Computed values

Formula & Symmetry & Case & Method & Result & expt. \\
\hline
hexagonal CoNb$_2$Ni$_3$ & No. 194 & - & GGA-PBEsol & lattice constant a 4.718 Å; lattice constant c 7.753 Å; density 9.351 g/cm³; mean distance to the nearest neighbour 2.484 Å; shortest distance between two atoms 2.344 Å & - \\
Hf2Zr2VN5 & C2/m & - & r²SCAN & lattice constant a 10.55 Å; lattice constant b 3.196 Å; lattice constant c 7.781 Å; density 9.599 g/cm³; mean distance to the nearest neighbour 2.191 Å; β of the conventional cell 119.4 ° & - \\
tetragonal Ag$_4$Sn & No. 87 & - & r²SCAN & lattice constant a 6.585 Å; lattice constant c 4.260 Å; density 9.892 g/cm³; mean distance to the nearest neighbour 2.908 Å; shortest distance between two atoms 2.904 Å & Ag4Sn (Mg type (hP2), P63/mmc): density = 10 g/cm³ \\
orthorhombic AsCaOSc & No. 51 & S dopant on an O site (S$_{O}$), site fraction 1/8 & r²SCAN & lattice constant a 6.147 Å; lattice constant b 4.121 Å; lattice constant c 6.685 Å; mean distance from the doped site to its 4 nearest neighbours 2.514 Å; change in volume per atom 2.622 % & - \\
tetragonal CoIn$_2$ & No. 140 & - & GGA-PBEsol & lattice constant a 6.230 Å; lattice constant c 5.645 Å; density 8.747 g/cm³; mean distance to the nearest neighbour 2.649 Å; shortest distance between two atoms 2.649 Å & CoIn2 (CuMg2 type, Fddd): density = 8.68 g/cm³ \\
orthorhombic Mo$_3$Rh$_5$ & No. 38 & W dopant on a Mo site (W$_{Mo}$) (site 3 of 3), site fraction 1/12 & r²SCAN & lattice constant a 4.373 Å; lattice constant b 5.457 Å; lattice constant c 9.552 Å; mean distance from the doped site to its 12 nearest neighbours 2.723 Å; change in volume per atom 0.057 % & - \\
β-yttrium pyrosilicate & No. 12 & Ca dopant on an Y site (Ca$_{Y}$), site fraction 1/6 & r²SCAN & lattice constant a 6.850 Å; lattice constant b 9.113 Å; lattice constant c 4.744 Å; mean distance from the doped site to its 6 nearest neighbours 2.364 Å; change in volume per atom 1.095 % & - \\
tetragonal ordered Ta$_5$Ge$_{2.5}$Si$_{0.5}$ & No. 97 & Ga dopant on a Ge site (Ga$_{Ge}$) (9-fold site), 20% Ga doping & r²SCAN & lattice constant a 6.605 Å; lattice constant c 12.03 Å; mean distance from the doped site to its 9 nearest neighbours 2.639 Å; change in volume per atom 0.017 % & - \\